With DFT (PBE), we obtain for the neutral point defect H$_{\mathrm{i}}$ in cubic Al (space group Fm$\bar{3}$m) (27-atom host supercell, chemical potentials taken from the elemental phases) an E$_{form}$ of 0.83 eV.
Calculations on the neutral point defect V$_{\mathrm{Pt}}$ in rhombohedral NiPtS$_{2}$ (space group R3m) (28 atoms per supercell) with rev-vdW-DF2 yield an electronic density of states near the Fermi level (within about 0.4 eV) of 0.603 states/eV per atom.
With r2SCAN meta-GGA, we obtain for a (010) slab of orthorhombic ZrHf$_{3}$CN (space group Amm2) (11.3 Å thick) an electronic density of states near the Fermi level (within about 0.2 eV) of 0.646 states/eV per atom.
Calculations on a (10$\bar{1}$0)-cut slab of VP (roughly 8 angstroms thick) with DFT (PBEsol) yield a lattice parameter a of 3.094 Å, a b-axis length of 6.269 Å, an average distance from each atom to its closest neighbor of 2.327 Å and a geometric thickness (center to center of the outermost atoms) of 7.179 Å.
With PW91, we obtain for tetragonal Pb$_{2}$TeS (space group P4/mmm) a volume per atom of 31.4 Å³ per atom.
Calculations on the neutral point defect V$_{\mathrm{Ba}}$ in orthorhombic Ti$_{3}$SrBa$_{2}$O$_{9}$ (space group Pmm2) (30 atoms per supercell) with DFT (PBE) (remark: doubtful: the moment doesn't fit the electron count, so bands are partly filled on this k-mesh) yield a calculated largest E$_{g}$ near the Fermi energy of 2.062 eV and a calculated energy gap between occupied and unoccupied states of 0.000 eV.
Calculations on lonsdaleite (C) with PBE0@PBE yield a calculated E$_{g}$ of 5.05 eV. In the lab, C (diamond, Fd-3m) shows a band gap of 5.45 eV.
Calculations on the neutral point defect V$_{\mathrm{K}}$ in tetragonal NbTaK$_{2}$O$_{6}$ (space group P4/mmm) (30 atoms per supercell) with DFT (PBE) (remark: doubtful) yield a net spin magnetisation per cell of 0.931 μ_B.
With DFT (PBEsol), we obtain for monoclinic Si$_{3}$GeC$_{2}$ (space group P2$_{1}$) a volume per atom of 14.3 Å³ per atom.
With DFT (PBEsol), we obtain for monoclinic Hf$_{2}$Cu (space group C2/m) a calculated E$_{g}$ of 0.00 eV.
Calculations on a (11$\bar{2}$0) slab of trigonal AlBN$_{2}$ (space group P3m1) (4.3 Å thick) with vdW-DF yield a CBM depth below vacuum of 3.14 eV.
Calculations on cubic ZnMn$_{3}$N (space group Pm$\bar{3}$m) with DFT-LDA yield a lattice parameter a of 3.688 Å, a D$_{calc}$ of 8.081 g cm⁻³, an average distance from each atom to its closest neighbor of 1.997 Å and a mean nearest-neighbour (NN) distance of zinc for a coordination number of 12 of 2.608 Å.
Calculations on hexagonal ZnHgS$_{2}$ (space group P6$_{3}$mc) with r2SCAN+SOC (remark: doubtful: it includes the strain energy of another functional's geometry) yield an E$_{f}$ of -0.59 eV atom⁻¹.
With DFT-LDA, we obtain for the point defect Fe$_{\mathrm{Ga}}$ (site 1 of 3) in monoclinic Al$_{2}$Ga$_{3}$As$_{5}$ (space group Cm) (1 in every 9 substituted) (remark: doubtful: the moment doesn't fit the electron count, so bands are partly filled on this k-mesh) a net spin magnetisation per cell of 3.83 μ_B and a highest spin moment of any atom of 2.970 μ_B.
With r2SCAN meta-GGA, we obtain for triclinic SnSi$_{2}$GeO$_{8}$ (space group P$\bar{1}$) a harmonic average of the effective mass of holes over crystal directions of 1.363 m₀ and an excess enthalpy over a mechanical mixture of C2/m SnGe$_{3}$O$_{8}$ and C2/m SnSi$_{3}$O$_{8}$ of 1.818 meV per atom.
With DFT (PBEsol), we obtain for monoclinic SnSi$_{3}$O$_{8}$ (space group C2/m) a calculated largest E$_{g}$ near the Fermi energy of 2.778 eV and a calculated energy gap between occupied and unoccupied states of 2.778 eV.